Calculated properties

Formula & Space group & Theory & Minimum optical phonon frequency ω$_{min}$ at the Γ point (imaginary modes negative) [cm-1] \\
\hline
Ca$_{2}$CdSbBi & Cmc2$_{1}$ & MACE-MPA-0 (machine-learned potential) & 37.53 \\